Calculations on Al2NP [P-4m2] with HSE06 (remark: doubtful: it includes the strain energy of another functional's geometry) yield a heat of formation of -0.80 eV per atom.

Calculations on Mo<sub>3</sub>NbW<sub>4</sub> [Cm] with HSE06 yield a heat of formation of -0.06 eV per atom.

Calculations on Al<sub>2</sub>PbS<sub>4</sub> [I422] with revTPSS yield a heat of formation of -0.98 eV per atom.

With LDA, we obtain for Zr2Ir2BiSb [P-4m2] a heat of formation of -0.84 eV per atom.

Calculations on LaNa<sub>2</sub>CsI<sub>6</sub> [R3] with rSCAN (remark: doubtful: it includes the strain energy of another functional's geometry) yield a heat of formation of -1.77 eV per atom.

Calculations on FeCN<sub>2</sub> [R-3m] with PET-OMat-S (machine-learned potential) yield a heat of formation of 0.19 eV per atom.

With PET-OMat-S (machine-learned potential), we obtain for AgKN<sub>2</sub>S<sub>6</sub> [R3m] a heat of formation of 0.31 eV per atom.

With PBEsol, we obtain for Mo2Ag2Cu [I4mm] a heat of formation of 0.37 eV per atom.